Simulation summary

Q: What does RPBE on rescaled r2SCAN geometries give for interstitial oxygen diffusion in Ta$_{4}$N$_{5}$ (I4/m, No. 87) (remark: not checked against measurements)?
A: The migration barrier for diffusion along [001] (without zero-point energy) is 1.64 eV and the migration barrier for diffusion along [001] (with zero-point energy from r2SCAN) is 1.62 eV.